DFT results

At the RPBE level, Cs2IBr in P4/mmm, tetragonal (remark: doubtful: it includes the strain energy of another functional's geometry) shows an enthalpy of formation of -1.63 eV atom⁻¹. According to DFT-PBEsol, MgLa2SiO6 in P4/mmm, tetragonal has an enthalpy of formation of -3.18 eV atom⁻¹. At the DFT-PBEsol level, Pt2GeSi in Pmc21, orthorhombic (remark: doubtful: it includes the strain energy of another functional's geometry) shows an enthalpy of formation of -0.59 eV atom⁻¹. According to DFT (LDA), Ag2ClBr in Imma, orthorhombic (remark: doubtful: it includes the strain energy of another functional's geometry) has an enthalpy of formation of -0.42 eV atom⁻¹. At the DFT (LDA) level, CdSn2GeO4 in Cm, monoclinic (remark: doubtful: it includes the strain energy of another functional's geometry) shows an enthalpy of formation of -1.35 eV atom⁻¹. At the DFT-PBEsol level, Li2ZrWO6 in R3, rhombohedral shows an enthalpy of formation of -2.63 eV atom⁻¹. According to rSCAN, SnGe2 in P-6m2, hexagonal (remark: doubtful: it includes the strain energy of another functional's geometry) has an enthalpy of formation of 0.07 eV atom⁻¹. At the DFT-PBE level, Sn2WMoS8 in Pmm2, orthorhombic (remark: doubtful: it includes the strain energy of another functional's geometry) shows an enthalpy of formation of -0.27 eV atom⁻¹. At the DFT-PBE level, Au2GaAlO4 in P-3m1, trigonal shows an enthalpy of formation of -1.52 eV atom⁻¹. At the SevenNet-0+D3(BJ) (machine-learned potential) level, ZrTiN2Cl2 in Pmm2, orthorhombic shows an enthalpy of formation of -1.73 eV atom⁻¹. At the PET-OMAD-S (machine-learned potential) level, Cd4HgS5 in P63mc, hexagonal shows an enthalpy of formation of -0.54 eV atom⁻¹. At the PBE+D3(BJ) level, Sb2Si3O9 in P63/m, hexagonal shows an enthalpy of formation of -2.32 eV atom⁻¹.